Calculated properties

With DFT-HSE06, we obtain for ordered HfS1.5Te0.5 (P3m1, no. 156) a density of states within about 0.2 eV of the Fermi energy of 0.137 states/eV per atom. Calculations on FeB-type HfSi (at 7.5 gigapascals) with DFT-HSE06 yield a density of states within about 0.2 eV of the Fermi energy of 0.164 states/eV per atom. With r²SCAN+SOC, we obtain for Ta3Pd2 (I4/mmm, no. 139) (-1% (001) biaxial strain) a density of states within about 0.2 eV of the Fermi energy of 0.643 states/eV per atom and a mean in-plane stress σ∥ (positive = tensile) of -2.596 GPa. Calculations on CaAg5 (F-43m) with PBEsol+D3(BJ) yield a density of states within about 0.2 eV of the Fermi energy of 0.421 states/eV per atom. With DFT-PBEsol, we obtain for LaCo2Ga2B (P4/mmm, no. 123) a density of states within about 0.2 eV of the Fermi energy of 0.563 states/eV per atom, a spin polarization near EF of 24.97 %, a Hill shear modulus of 79.92 GPa, an E_Hill of 199.3 GPa, an elastic constant C11 of 280.2 GPa and an elastic constant C12 of 63.56 GPa. Calculations on Ba2PtAl2 (R-3m, no. 166) with HSE12 yield a density of states within about 0.2 eV of the Fermi energy of 0.887 states/eV per atom, an elastic constant C11 of 76.58 GPa, an elastic constant C12 of 28.73 GPa, an elastic constant C13 of 6.34 GPa, an elastic constant C33 of 31.45 GPa and an elastic constant C44 of -8.97 GPa. Calculations on CoPdSi2 (Pmc21, no. 26) with DFT-r2SCAN yield a density of states within about 0.2 eV of the Fermi energy of 0.263 states/eV per atom. With DFT-HSE06, we obtain for CaScZn4 (Pmmm, no. 47) (+1% (001) biaxial strain) a density of states within about 0.2 eV of the Fermi energy of 0.452 states/eV per atom, a strain energy per atom of 1.498 meV/atom and a mean in-plane stress σ∥ (positive = tensile) of 1.181 GPa. With DFT-PBEsol, we obtain for Ca2IrInN (P4/mmm, no. 123) a density of states within about 0.2 eV of the Fermi energy of 0.489 states/eV per atom. Calculations on VFe (P21/m, no. 11) with DFT-PBEsol (remark: not the ground state) yield a density of states within about 0.2 eV of the Fermi energy of 1.077 states/eV per atom, an average Fermi velocity of 2.970 10⁵ m/s, a spin polarization near EF of 26.45 % and a largest atomic spin magnetic moment of 1.292 μ_B. In experiments on VFe (Pm-3m), the ordered moment is 0.9 μB (for Fe, ordered alloy, sublattice average, slight atomic disorder, neutron diffraction). With TM, we obtain for Nb5V2 (R-3m, no. 166) a density of states within about 0.2 eV of the Fermi energy of 1.533 states/eV per atom. Calculations on Y2ZnIn (P4/mmm, no. 123) with vdW-DF-cx yield a density of states within about 0.2 eV of the Fermi energy of 0.708 states/eV per atom, an average Fermi velocity of 3.150 10⁵ m/s, a Hill shear modulus of 35.25 GPa, an E_Hill of 89.46 GPa, an elastic constant C11 of 89.12 GPa and an elastic constant C12 of 50.09 GPa. With HISS, we obtain for TaPd2Pt (P4/mmm) a density of states within about 0.2 eV of the Fermi energy of 0.906 states/eV per atom and an average Fermi velocity of 3.090 10⁵ m/s. With r²SCAN+SOC, we obtain for Ag2CuSn (P4/mmm) a density of states within about 0.2 eV of the Fermi energy of 0.288 states/eV per atom and an average Fermi velocity of 11.52 10⁵ m/s. With DFT-r2SCAN, we obtain for TiCoNiAl (F-43m, no. 216) a density of states within about 0.2 eV of the Fermi energy of 0.247 states/eV per atom, an average Fermi velocity of 4.051 10⁵ m/s, a spin polarization near EF of 79.46 % and a largest atomic spin magnetic moment of 1.395 μ_B. With LAK, we obtain for Sc2IrAg (Fm-3m, no. 225) a density of states within about 0.2 eV of the Fermi energy of 0.537 states/eV per atom and an average Fermi velocity of 4.937 10⁵ m/s. With AM05, we obtain for VIr2Zn (P4/mmm, no. 123) (at 4 gigapascals) a density of states within about 0.2 eV of the Fermi energy of 0.737 states/eV per atom and an average Fermi velocity of 5.127 10⁵ m/s. With DFT-HSE06, we obtain for BaLa2Ni (R3m, no. 160) a density of states within about 0.2 eV of the Fermi energy of 1.015 states/eV per atom and an average Fermi velocity of 2.058 10⁵ m/s. With LDA (VWN), we obtain for Ga3C (R-3m, no. 166) a density of states within about 0.2 eV of the Fermi energy of 0.336 states/eV per atom and an average Fermi velocity of 8.494 10⁵ m/s. With DFT-PBEsol, we obtain for CdIr2Sn2 (P-3m1) (+2% biaxial strain in the (0001) plane) a density of states within about 0.2 eV of the Fermi energy of 0.493 states/eV per atom, a strain energy per atom of 8.112 meV/atom and a mean in-plane stress σ∥ (positive = tensile) of 3.383 GPa. With DFT (LDA), we obtain for W2IrNi (Pmm2, no. 25) a density of states within about 0.2 eV of the Fermi energy of 0.629 states/eV per atom and an average Fermi velocity of 4.454 10⁵ m/s. With WC, we obtain for NaS2F2 (C2/m, no. 12) a density of states within about 0.2 eV of the Fermi energy of 0.080 states/eV per atom. With DFT-PBEsol, we obtain for Cu3PTe4 (P-43m) a density of states within about 0.2 eV of the Fermi energy of 0.403 states/eV per atom, a Hill shear modulus of 18.55 GPa, an E_Hill of 50.68 GPa, an elastic constant C11 of 79.93 GPa, an elastic constant C12 of 54.33 GPa and an elastic constant C44 of 23.80 GPa. With optB88-vdW, we obtain for NbWMo4 (Cmmm, no. 65) a density of states within about 0.2 eV of the Fermi energy of 0.540 states/eV per atom. Calculations on Y2Si3 (Fdd2, no. 43) with vdW-DF-cx yield a density of states within about 0.2 eV of the Fermi energy of 0.412 states/eV per atom. Calculations on YFe2Ga2C (P4/mmm, no. 123) (+3% biaxial (001) strain at constant perpendicular cell length) with DFT (LDA) yield a density of states within about 0.2 eV of the Fermi energy of 0.818 states/eV per atom, a strain energy per atom of 33.24 meV/atom and a mean in-plane stress σ∥ (positive = tensile) of 12.67 GPa. Calculations on Pd5SiP (P4/mmm) with DFT-HSE06 yield a density of states within about 0.2 eV of the Fermi energy of 0.349 states/eV per atom. Calculations on Ta2VSiC4 (P3m1) (on the lattice of Ta2NbSiC4) with DFT-HSE06 yield a density of states within about 0.2 eV of the Fermi energy of 0.410 states/eV per atom. Calculations on Si3Te4 (R-3m, no. 166) with rVV10 (remark: doubtful) yield a density of states within about 0.2 eV of the Fermi energy of 0.495 states/eV per atom. Calculations on Zr2HfC2N (P-3m1) (on the lattice of Zr2NbC2N) with OFR2 yield a density of states within about 0.2 eV of the Fermi energy of 0.172 states/eV per atom. Calculations on Nb4TiCN4 (P-6m2, no. 187) with HSE12s+SOC yield a density of states within about 0.2 eV of the Fermi energy of 0.363 states/eV per atom. With DFT (LDA), we obtain for NbW2RuC4 (Cmm2, no. 35) a density of states within about 0.2 eV of the Fermi energy of 0.260 states/eV per atom.